formula & system & method & remark & result \\
\hline
(001)-(2×1) surface of Si, clean away from the reaction site & reaction SiH2CH3* → SiH2* + CH3* (decomposition of an adsorbed fragment; the group's CH3 moves to a surface Si atom that is bonded to its site, and its Si atom bonds to a surface Si atom that is bonded to its site) at neighbouring atoms of two dimers in one row (Si-SiH2CH3 and Si-H), 2.36 nm² supercell & rev-vdW-DF2//r2SCAN+rVV10 & not checked against measurements; a bare dimer is flat rather than buckled in some state & ΔE_rxn -0.12 eV; reaction energy to the product, at the best site found -0.69 eV \\
reaction Ir(acac)* + H* → Ir* + Hacac* on Ir(111) & Hacac: acetylacetone (enol), acac: acetylacetonate & RPBE//rev-vdW-DF2 & this method puts whole depositions too far uphill & ΔE of reaction with adsorbates at infinite separation 0.87 eV \\
reaction acac* → CH3C(CH)O* + CH3CO* on Al/Co-terminated CoAl(110) & acac: acetylacetonate & rev-vdW-DF2 & not checked against measurements & ΔE of reaction with adsorbates at infinite separation -0.08 eV \\
splitting of chemisorbed CH₃CCH into adsorbed CH₃CC and a hydrogen adatom on Al-terminated θ-CuAl₂(001) & - & RPBE//rev-vdW-DF2 & not checked against measurements; the surface itself rearranges & ΔE of reaction with adsorbates at infinite separation 0.95 eV \\
reaction Ni(CH3CH(CH3)NCHCNCH(CH3)CH3)(iPr-dad)* → Ni(iPr-dad)* + CH3CH(CH3)NCHCNCH(CH3)CH3* on Si-terminated NiSi2(111) & iPr-dad: 1,4-diisopropyl-1,4-diazabutadiene & optB88-vdW//rev-vdW-DF2 & this method puts whole depositions too far uphill & ΔE of reaction with adsorbates at infinite separation -0.45 eV \\
the reaction AlH2(CH3)* → AlH2* + CH3* on Al/Ir-terminated IrAl(110) & - & r2SCAN+rVV10//rev-vdW-DF2 & this method puts whole depositions too far uphill; a bond is so stretched that an adsorbate may be little more than its pieces & ΔE of reaction with adsorbates at infinite separation 0.86 eV \\
the reaction CH3CH2CH3* → CH3CH2CH2* + H* on Al-terminated Al3Ta(110) & - & r2SCAN+rVV10//rev-vdW-DF2 & not checked against measurements & ΔE of reaction with adsorbates at infinite separation 0.64 eV \\
reaction of adsorbed RhF₆ with adsorbed BH₂ to form adsorbed RhF₅ and BH₂F on Rh(111) & - & r2SCAN+rVV10//rev-vdW-DF2 & this method puts whole depositions too far uphill; the energy of spin polarization is rev-vdW-DF2's; the slab's lower magnetic state isn't used & ΔE of reaction with adsorbates at infinite separation -0.57 eV \\
AlH(N(CH₃)₂)* → Al(N(CH₃)₂)* + H* on the Al/Rh-terminated RhAl(110) surface & - & RPBE//rev-vdW-DF2 & this method puts whole depositions too far uphill & ΔE of reaction with adsorbates at infinite separation -0.09 eV \\
a-Si₃N₄ with 4.3 NH₂/nm² and 4.3 NH/nm² & reaction [C2H3O2]* + HfCp(NMe2)3 → NMe2* + [C2H3O2]Hf(C5H5)(NMe2)2 (HfCp(NMe2)3 = (cyclopentadienyl)tris(dimethylamido)hafnium) at a full inhibitor layer of acetic acid (bound by AcOH + NH2* → C2H3O2* + NH3; 4.3 per nm²), less one molecule per cell,, surface cell area 1.16 nm² & optB88-vdW//r2SCAN+rVV10 & not checked against measurements; its edge-sharing tetrahedra may be unusually reactive; one patch of a glass that a learned potential made; the slab has a lower form & energy of the adsorbed products relative to the separated reactants -1.05 eV \\
clean ruthenium (0001) surface & reaction MoCl3* → MoCl2* + Cl* (further dissociation; following MoCl5 → MoCl4* + Cl* and then MoCl4* → MoCl3* + Cl*; the grafted Mo is bonded to four Ru of the surface), 1.01 nm² supercell & r2SCAN+rVV10 & not checked against measurements; other bonds change too; the initial surface has a lower form & ΔE_rxn -1.44 eV \\
TiN(111), with a full layer of O in the places of the next N, and H on one O in three, carrying the product of O-H* + MoCl5 → O-MoCl4* + HCl & reaction MoCl4* + H2 → MoHCl3* + HCl, surface cell area 0.93 nm² & RPBE//r2SCAN+rVV10 & not checked against measurements; the precursor's own reaction is doubtful & overall reaction energy, separated reactants to separated products 0.80 eV \\
surface reaction Ru(C₂H₅)Cl(CO)₃_ads + H_ads → RuCl(CO)₃_ads + C₂H₆_ads on Al-terminated RuAl(100) & - & RPBE//rev-vdW-DF2 & this method puts whole depositions too far uphill & ΔE of reaction with adsorbates at infinite separation -0.90 eV \\
loss of one B atom from adsorbed BN(CH₃)₂ to the W(110) surface, leaving N(CH₃)₂* and B* & - & RPBE//rev-vdW-DF2 & not checked against measurements & ΔE of reaction with adsorbates at infinite separation 0.60 eV \\
a-Ta₂O₅ slab with 4.7 surface OH per nm² & reaction O-H* + Mo(cht)(CO)3 → O-Mo(CO)3(cht·H)* (Mo(cht)(CO)3 = tricarbonyl(cycloheptatriene)molybdenum), surface cell area 1.27 nm² & HSE06-D3(BJ)//r2SCAN+rVV10 & not checked against measurements; one patch of a glass that a learned potential made; the slab has a lower form & energy of the adsorbed products relative to the separated reactants -0.95 eV \\
splitting of chemisorbed COH into adsorbed OH and adsorbed C on C54-TiSi₂(111) terminated by Si & - & optB88-vdW//rev-vdW-DF2 & not checked against measurements; the surface itself rearranges & ΔE of reaction with adsorbates at infinite separation -1.64 eV \\
loss of one O atom from adsorbed CO₂ to the Mo(111) surface, leaving CO* and O* & - & optB88-vdW//rev-vdW-DF2 & not checked against measurements & ΔE of reaction with adsorbates at infinite separation -0.52 eV \\
α-Al₂O₃(0001) slab with a fluorinated surface holding 15.3 F per nm² & ligand transfer F* + Hhfac → hfac* + HF, which hands hfac to a top Al atom (originally bonded to 3 O and 3 F), 1.37 nm² supercell & RPBE//r2SCAN+rVV10 & not checked against measurements; the ligand ends on another atom & overall reaction energy, separated reactants to separated products 2.87 eV \\
a-SiO₂ slab with 4.1 surface OH per nm² & reaction O-H* + Mo(PhEt)2 → O-Mo(PhEt)(PhEt·H)* (Mo(PhEt)2 = bis(ethylbenzene)molybdenum) at a full inhibitor layer of (dimethylamino)trimethylsilane (bound by SiMe3(NMe2) + H* → SiC3H9* + C2H7N; 2.8 per nm²), less one molecule per cell,, surface cell area 1.45 nm² & optB88-vdW//r2SCAN+rVV10 & not checked against measurements; one patch of a glass that a learned potential made; the slab has a lower form & energy of the adsorbed products relative to the separated reactants -0.36 eV \\
surface reaction CNH₂* → CNH* + H* on the Ni-terminated δ-Ni₂Si(100) surface (axes b < a < c) & - & RPBE//rev-vdW-DF2 & not checked against measurements & ΔE of reaction with adsorbates at infinite separation -0.29 eV \\
step TaF₅* + Si* → TaF₄* + SiF* on TaSi₂(101̄2) with Si termination & - & rev-vdW-DF2 & this method puts whole depositions too far uphill & ΔE of reaction with adsorbates at infinite separation -0.61 eV \\
a-HfO₂ slab with 6.7 surface OH per nm² & reaction OH* + Hthd → thd* + H2O (Hthd = 2,2,6,6-tetramethyl-3,5-heptanedione (enol)), surface cell area 2.39 nm² & rev-vdW-DF2//r2SCAN+rVV10 & not checked against measurements; one patch of a glass that a learned potential made; other bonds change too & overall reaction energy, separated reactants to separated products -0.29 eV; gaseous product desorption energy 0.86 eV \\
otherwise H-covered 4H-SiC(0001) & reaction BH2* → BH* + H* (decomposition of an adsorbed fragment; the group's H moves to a surface Si atom that is two bonds from its site) at two neighbouring top atoms (Si-BH2 and bare Si), 0.98 nm² supercell & RPBE//r2SCAN+rVV10 & not checked against measurements & ΔE_rxn 0.57 eV \\
loss of one H atom from adsorbed CH₃NHCH to the Cu(111) surface, leaving CH₃NHC* and H* & - & rev-vdW-DF2 & not checked against measurements & ΔE of reaction with adsorbates at infinite separation 0.09 eV \\
porous organosilicate glass (SiCOH) with two methyl groups to three Si (modelled as Si27C18O45H54) & reaction Si-O + HCl → Si-Cl + H-O of one molecule with one Si-O bond, at one 1.64 Å bond picked for a low transition state, with the attacked Si bonded to 3 O and 1 C, and the leaving O to 2 Si at an angle of 133° to the bond & PBE0-D3(BJ) on r2SCAN+rVV10 geometries & the same calculation in r2SCAN+rVV10 missed its lab check on reaction energies; the glass is a bond-switching model & reaction energy relative to the gas-phase molecule and the pristine glass (negative = exothermic) 0.05 eV \\
Cl-covered Si(001)-2×1 & reaction SiH4(g) + Cl* → H* + SiH3Cl(g) (exchange with a surface group; the two bonds swap partners) at a surface Ge atom next to Ge, 2.36 nm² cell & ωB97M-V//r2SCAN+rVV10 & not checked against measurements; other bonds change too & reaction energy ΔE, separated reactants → separated products -0.29 eV; energy change from separated reactants to products still adsorbed on the surface -0.33 eV \\
reaction cyclo[CH(SiH2)CHCHCHCH]* → cyclo[CH(SiH)CHCHCHCH]* + H* on Si-terminated TiSi(210) (axes b < c < a) & - & RPBE//rev-vdW-DF2 & not checked against measurements & ΔE of reaction with adsorbates at infinite separation 0.11 eV \\
CH₃NH₂(ads) → CH₃NH(ads) + H(ads) on CoSi(100) with mixed Co/Si termination & - & r2SCAN+rVV10//rev-vdW-DF2 & not checked against measurements; the slab's lower magnetic state isn't used & ΔE of reaction with adsorbates at infinite separation 0.06 eV \\
amorphous Si₂N₂O network & reaction Si-O + HF → Si-F + H-O of one molecule with one Si-O bond, avg. over 3 typical bond sites & r2SCAN on r2SCAN+rVV10 geometries & the same calculation in r2SCAN+rVV10 missed its lab check on reaction energies; a learned potential made the glass; at some sites the attacked bond doesn't fully break & reaction energy relative to the gas-phase molecule and the pristine glass (negative = exothermic) 1.27 eV \\
elementary step WO(OH)* + * → WO₂* + H* on tetragonal WSi₂(112) with Si termination & - & r2SCAN+rVV10//rev-vdW-DF2 & this method puts whole depositions too far uphill; the surface itself rearranges & ΔE of reaction with adsorbates at infinite separation -0.65 eV \\
dissociation of adsorbed SiH into adsorbed H and Si on Co(0001) & - & rev-vdW-DF2 & not checked against measurements & ΔE of reaction with adsorbates at infinite separation -0.16 eV \\
Nb(110) with 3.3 Cl per nm² on its terrace & etch step *NbCl3 + *Cl → NbCl4(g) (the Nb is an adatom, and takes Cl from the terrace), 1.23 nm² cell & r2SCAN+rVV10 & not checked against measurements; the open-shell product is less sure & energy of reaction with the products at infinite separation 6.02 eV; energy change on desorption of the gaseous product 5.83 eV \\